Formula; System; Method; Remark; Result
gaseous CFI3; name: fluorotriiodomethane; r2SCAN-D4//ωB97X-D3(BJ); this method's mean absolute error is over its lab check's limit; VIE 8.77 eV
gaseous SiMe3(vinyl); name: vinyltrimethylsilane; CCSD(T)//ωB97X-D3(BJ); not checked against measurements; "VIE 9.94 eV; adiabatic ionization potential 9.31 eV"
gaseous SeCl3; name: selenium trichloride; PBE0-D3(BJ)//ωB97X-D3(BJ); not checked against measurements; "VIE 9.50 eV; adiabatic ionization potential 8.15 eV; vertical electron affinity 2.89 eV; first VDE of the corresponding monoanion 4.08 eV"
gaseous SiI4; name: silicon tetraiodide; PBE0-D3(BJ)//ωB97X-D3(BJ); -; VIE 9.04 eV
gaseous TeI; name: tellurium monoiodide; CCSD(T)//ωB97X-D3(BJ); not checked against measurements; "VIE 8.35 eV; adiabatic ionization potential 8.39 eV; EA (adiabatic) 2.37 eV"
gaseous CuO2; name: copper dioxide; B2GP-PLYP-D3(BJ)//ωB97X-D3(BJ); "not checked against measurements; the double hybrid and the other functionals disagree; a ground state's spin is unsure"; "VIE 9.88 eV; vertical electron affinity 4.11 eV; EA (adiabatic) 4.10 eV"
gaseous Lu(OH)3; name: trihydroxolutetium; B2GP-PLYP-D3(BJ)//ωB97X-D3(BJ); not checked against measurements; "VIE 10.37 eV; adiabatic ionization potential 9.88 eV; vertical electron affinity 0.17 eV; EA (adiabatic) 0.46 eV; first VDE of the corresponding monoanion 0.65 eV"
gaseous GeCl3(dmae); name: trichloro(2-dimethylaminoethoxy)germane; ωB97M-V//ωB97X-D3(BJ); not checked against measurements; "VIE 10.26 eV; ionization energy (adiabatic, cation rearranged) 7.81 eV; adiabatic electron affinity (rearranged anion) 1.54 eV; vertical detachment energy of the rearranged negative ion 3.11 eV"
gaseous MoBr2(CO)4; name: dibromotetracarbonylmolybdenum; B2GP-PLYP-D3(BJ)//ωB97X-D3(BJ); not checked against measurements; "VIE 7.97 eV; adiabatic ionization potential 7.87 eV; vertical electron affinity 2.56 eV; EA (adiabatic) 3.39 eV; first VDE of the corresponding monoanion 4.03 eV"
gaseous AlH2; name: aluminium dihydride; ωB97M-V//ωB97X-D3(BJ); not checked against measurements; "VIE 7.75 eV; vertical electron affinity 0.75 eV; EA (adiabatic) 1.11 eV; first VDE of the corresponding monoanion 1.38 eV"
gaseous SiMe2Et; name: ethyldimethylsilicon; B2GP-PLYP-D3(BJ)//ωB97X-D3(BJ); not checked against measurements; "VIE 7.15 eV; adiabatic ionization potential 6.09 eV; vertical electron affinity 0.26 eV; first VDE of the corresponding monoanion 1.36 eV"
gaseous GaMeF2; name: difluoro(methyl)gallium; ωB97M-V//ωB97X-D3(BJ); -; VIE 12.22 eV
gaseous ZrF4(OMe2); name: (dimethyl ether)tetrafluorozirconium; ωB97M-V//ωB97X-D3(BJ); not checked against measurements; "VIE 11.66 eV; adiabatic ionization energy (cation is a weakly bound complex of fragments) 10.32 eV"
gaseous Ir(SiH3)(CO); name: carbonyl(silyl)iridium; ωB97M-V//ωB97X-D3(BJ); not checked against measurements; "VIE 8.13 eV; vertical electron affinity 1.15 eV; first VDE of the corresponding monoanion 3.06 eV"
gaseous AuMe(CO); name: carbonyl(methyl)gold; B2GP-PLYP-D3(BJ)//ωB97X-D3(BJ); not checked against measurements; "VIE 9.62 eV; adiabatic ionization potential 9.34 eV; EA (adiabatic) 0.06 eV; first VDE of the corresponding monoanion 0.75 eV"
gaseous CH3Br; name: bromomethane; PBE0-D3(BJ)//ωB97X-D3(BJ); -; "VIE 10.38 eV; adiabatic ionization potential 10.27 eV"
gaseous SO(OH); name: hydroxooxosulfur; CCSD(T)//ωB97X-D3(BJ); not checked against measurements; "VIE 9.03 eV; adiabatic ionization potential 8.74 eV; vertical electron affinity 0.57 eV; EA (adiabatic) 1.06 eV; first VDE of the corresponding monoanion 1.31 eV"
gaseous SiMe3(O2CH); name: (formato)trimethylsilane; r2SCAN-D4//ωB97X-D3(BJ); not checked against measurements; "VIE 9.80 eV; adiabatic ionization potential 9.13 eV"
gaseous AlF(NH2)2; name: diamidofluoroaluminium; PBE0-D3(BJ)//ωB97X-D3(BJ); -; VIE 9.43 eV
gaseous ZnMe(hfac); name: (hexafluoroacetylacetonato)(methyl)zinc; ωB97M-V//ωB97X-D3(BJ); not checked against measurements; "VIE 10.02 eV; adiabatic ionization potential 9.51 eV; vertical electron affinity 1.23 eV; EA (adiabatic) 1.77 eV; first VDE of the corresponding monoanion 2.21 eV"
gaseous Mo(dmae); name: (2-dimethylaminoethoxo)molybdenum; CCSD(T)//ωB97X-D3(BJ); not checked against measurements; "VIE 5.75 eV; adiabatic ionization potential 5.36 eV"
gaseous Co(SiH3)(CO)2; name: dicarbonyl(silyl)cobalt; r2SCAN-D4//ωB97X-D3(BJ); "not checked against measurements; a ground state's spin is unsure"; "VIE 8.35 eV; ionization energy (adiabatic, cation rearranged) 7.13 eV; vertical electron affinity 1.59 eV; EA (adiabatic) 2.26 eV"
gaseous MgCl(OiPr); name: chloro(isopropoxo)magnesium; r2SCAN-D4//ωB97X-D3(BJ); not checked against measurements; "VIE 9.21 eV; adiabatic ionization potential 8.86 eV; vertical electron affinity 0.31 eV; EA (adiabatic) 0.87 eV; first VDE of the corresponding monoanion 1.71 eV"
gaseous PdMe; name: methylpalladium; ωB97M-V//ωB97X-D3(BJ); not checked against measurements; "VIE 7.93 eV; adiabatic ionization potential 7.83 eV; vertical electron affinity 0.89 eV; EA (adiabatic) 0.92 eV; first VDE of the corresponding monoanion 0.89 eV"